{"formula": "non-crystalline InGaZnO4", "case": "O atom (bonded to 1 In and 3 Ga; 2.88 Å from the defect) at interstitial H (charge +1; as a hydroxyl; nearest metals In at 2.5 Å, In at 2.7 Å, Ga at 2.7 Å, Ga at 2.9 Å and In at 3.1 Å)", "xc": "DFT (r2SCAN)", "remark": "such values missed their lab check; a learned potential made the glass", "¹⁷O quadrupole coupling C_Q (eQV_zz/h) [MHz]": -2.37, "quadrupolar asymmetry parameter η_Q": 0.83}